HfW4C5 (P63/mmc), (10-10) surface / DFT (r2SCAN) / work function 4.73 eV
LaVMn₂ (P4/nmm) / DFT (r2SCAN) / volume 19.7 Å³/atom
cubic perovskite SrCuO₃ / DFT (r2SCAN) / bulk modulus 150 GPa
KLi3Ti2F12 (P312) / DFT (r2SCAN) / formation energy -3.38 eV/atom
Ca2Bi2O2Se3 (C2/m) / DFT (r2SCAN) / net magnetic moment 0.00 μB/atom
CoMnO₃(OH) (Pc) / r²SCAN+rVV10 / bulk modulus 221 GPa
MgFe₄O₅ (P1̄) / r²SCAN+U / shear modulus 69 GPa / Young's modulus 181 GPa
V₃AlBi (R3m), no spin / r²SCAN+rVV10 / density 7.17 g/cm³ / cohesive energy 4.30 eV/atom / states at Fermi level 0.606 per eV per atom
YNiCoO₄ (I4̄m2) / r²SCAN+U / volume 11.8 Å³/atom
SnNbF₆ (I4/m) / r²SCAN+rVV10 / calculated least direct gap 0.31 eV
Ag₂MnCO₂F₆ (C2/m), start: HSE06 / spin-polarised G₀W₀@HSE06 / margin from the conduction edge up to the lowest empty d level by G0W0 from HSE06 0.00 eV
MgInZrN3 (P3m1) / DFT (r2SCAN) / calculated band gap 0.00 eV
Hf3O4H4 (I4/mmm) / DFT (r2SCAN) / density 10.58 g/cm³ / energy above competing phases 171 meV/atom / cohesive energy 5.67 eV/atom
Mg₉V₇O₁₆ (C2/m) / r²SCAN+U / shear modulus 122 GPa / Young's modulus 296 GPa
SrTeF6 (Fdd2) / DFT (r2SCAN) / density 4.13 g/cm³ / energy above competing phases 21 meV/atom / cohesive energy 4.15 eV/atom
Na₂Se₂O₇ (Pnma) / GW (G₀W₀@r²SCAN) / calculated band gap 7.48 eV
LiMnMoO₄F (Cc) / DFT (r2SCAN) / largest altermagnetic splitting 0.30 eV / mean altermagnetic splitting 0.079 eV / lead of the best altermagnetic order over the best other 1.0 meV per magnetic atom
(NH₄)₂Rb₃Al₄TaF₂₂ (P1), start: r²SCAN / GW (G₀W₀@r²SCAN) / calculated band gap 10.03 eV
KCN (P4mm) / DFT (r2SCAN) / calculated band gap 4.66 eV
YBO3 (R-3c) / DFT (r2SCAN) / net magnetic moment 0.00 μB/atom
MnAl2 (Immm) / DFT (r2SCAN) / formation energy -0.23 eV/atom
Pd3Sc2S6 (Im-3m) / rev-vdW-DF2 / volume 23.2 Å³/atom
PbZr3O2 (Immm) / r²SCAN+rVV10 / density 8.54 g/cm³ / energy above competing phases 231 meV/atom / cohesive energy 6.34 eV/atom / states at Fermi level 0.52 per eV per atom
SnNbO₃ (P1̄) / r²SCAN+rVV10 / density 5.77 g/cm³ / energy above competing phases 50 meV/atom / cohesive energy 6.08 eV/atom / states at Fermi level 0.05 per eV per atom
Cu₂Mn₃Te₄ (Pna2₁) / DFT (r2SCAN) / density 5.99 g/cm³ / cohesive energy 3.31 eV/atom
Cu₆GeWS₈ (F4̄3m) / DFT (r2SCAN) / formation energy -0.48 eV/atom
CrWF₇ (P1̄) / r²SCAN+U+rVV10 / calculated least direct gap 1.67 eV
Cs₄SnGe₈ (P1) / DFT (r2SCAN) / net magnetic moment 0.00 μB/atom
Pd₉Pb (Cmmm) / DFT (r2SCAN) (remark: the magnetic order is undecided) / net magnetic moment 0.00 μB/atom
Sr₃GaO₂ (C2/m) / DFT (r2SCAN) (remark: the magnetic order is undecided) / net magnetic moment 0.02 μB/atom
CuInZrTe₄ (Pm) / r²SCAN+rVV10 / density 6.15 g/cm³ / energy above competing phases 63 meV/atom / cohesive energy 3.83 eV/atom
AgBi₂SbO₆ (P1̄) / r²SCAN+rVV10 / density 8.56 g/cm³ / cohesive energy 4.12 eV/atom